Calculated properties

The (010) surface plane of SrLaAuSTe2 [Cmcm] (7.2 Å film) was studied in PBEsol+D3(BJ) (remark: doubtful: it includes the strain energy of another functional's geometry), where its surface energy γ equals 0.9 J m-2.